DFT results

According to LDA against the same mixture relaxed again, NiZr8As4Te8 [R-3m, #166] (compare: mixture) has an energy in LDA above the mixture of its competing phases of 22 meV per atom.

At the LDA against the same mixture relaxed again level, Y3Co8Ge [P63/mmc, #194] (compare: mixture) shows an energy in LDA above the mixture of its competing phases of -18 meV per atom.